First-principles data

Calculations on the (001) facet of lithium cobalt arsenide LiCoAs (space group No. 129) (18.2 Å film) with PET-OMat-S (machine-learned potential) yield a surface energy of 0.29 J/m2.